DFT-PBE run on Pt4PbBi2Sb in Pmm2, (001) biaxial strain, ε = +3% finished: longest center-to-vertex distance in the Pb coordination polyhedron = 2.940 Å, perpendicular strain ε⊥ along the (001) normal = -3.539 %